At the DFT-PBEsol level, vacancy-mediated titanium diffusion on the beryllium sublattice in bromellite (beryllia) (path: the lowest for long-range travel within one plane, charge 0) (remark: a rival form or path lies close; not checked against measurements) shows a lowest principal component of the activation elastic dipole tensor, transition state minus the orientation average of the ground state (positive if the crystal expands) of -6.0 eV, an intermediate principal component of the activation elastic dipole, saddle point minus orientation-averaged ground state (positive if it expands the crystal) of 3.6 eV and a largest principal value of the saddle-point elastic dipole tensor relative to the orientationally averaged ground-state dipole tensor (positive for lattice expansion) of 17.1 eV.
According to hybrid DFT (HSE06), Hf migration by the vacancy mechanism in rutile GeO2 (space group P42/mnm) (path: the lowest for long-range travel along one line, on Ge's site, paired with a vacancy of Ge, charge -4) (remark: a rival form or path lies close; not checked against measurements) has a lowest principal component of the activation elastic dipole tensor, transition state minus the orientation average of the ground state (positive if the crystal expands) of -8.9 eV, an intermediate principal component of the activation elastic dipole, saddle point minus orientation-averaged ground state (positive if it expands the crystal) of -1.3 eV and a largest principal value of the saddle-point elastic dipole tensor relative to the orientationally averaged ground-state dipole tensor (positive for lattice expansion) of 25.4 eV.
According to DFT-PBEsol, Ag migration by the interstitial mechanism in rhombohedral LaAlO3 (space group R-3c) (path: the lowest for long-range travel, charge +1) (remark: rough, as the host's stress is far from linear; a rival form or path lies close; not checked against measurements) has a lowest principal component of the activation elastic dipole tensor, transition state minus the orientation average of the ground state (positive if the crystal expands) of -4.0 eV, an intermediate principal component of the activation elastic dipole, saddle point minus orientation-averaged ground state (positive if it expands the crystal) of 7.8 eV and a largest principal value of the saddle-point elastic dipole tensor relative to the orientationally averaged ground-state dipole tensor (positive for lattice expansion) of 14.0 eV.
At the hybrid DFT (HSE06) level, diffusion of interstitial bromine in c-boron nitride (path: the lowest for long-range travel, charge +1) (remark: not checked against measurements) shows a lowest principal component of the activation elastic dipole tensor, transition state minus the orientation average of the ground state (positive if the crystal expands) of -21.4 eV, an intermediate principal component of the activation elastic dipole, saddle point minus orientation-averaged ground state (positive if it expands the crystal) of 0.3 eV and a largest principal value of the saddle-point elastic dipole tensor relative to the orientationally averaged ground-state dipole tensor (positive for lattice expansion) of 25.5 eV.
At the hybrid DFT (HSE06) level, Pd migration by the interstitial mechanism in theta-Al2O3 (space group C2/m) (path: the lowest for long-range travel along one line, charge 0) (remark: not checked against measurements) shows a lowest principal component of the activation elastic dipole tensor, transition state minus the orientation average of the ground state (positive if the crystal expands) of -2.9 eV, an intermediate principal component of the activation elastic dipole, saddle point minus orientation-averaged ground state (positive if it expands the crystal) of -1.7 eV and a largest principal value of the saddle-point elastic dipole tensor relative to the orientationally averaged ground-state dipole tensor (positive for lattice expansion) of -0.5 eV.
At the hybrid DFT (HSE06) level, Ag migration by the interstitial mechanism in zinc-blende AlAs (space group F-43m) (path: the lowest for long-range travel, charge +1) (remark: a rival form or path lies close; not checked against measurements) shows a lowest principal component of the activation elastic dipole tensor, transition state minus the orientation average of the ground state (positive if the crystal expands) of -0.3 eV, an intermediate principal component of the activation elastic dipole, saddle point minus orientation-averaged ground state (positive if it expands the crystal) of 3.3 eV and a largest principal value of the saddle-point elastic dipole tensor relative to the orientationally averaged ground-state dipole tensor (positive for lattice expansion) of 3.3 eV.